Simulation summary

crystal & space group & theory & result \\
\hline
Pt2Zn3In2 & P63/mmc & r2SCAN meta-GGA & 5d-projected local density of states at the Fermi level per eV per platinum atom 0.22; 3d-projected local density of states at the Fermi level per eV per zinc atom 0.009; 5s-projected local density of states at the Fermi level per eV per indium atom 0.085; 5p-projected local density of states at the Fermi level per eV per indium atom 0.58 \\
orthorhombic N2Sn3Sr7 & Cmmm & r2SCAN meta-GGA & elastic tensor component C44 29.9 GPa; elastic tensor component C55 34.0 GPa; elastic tensor component C66 31.6 GPa \\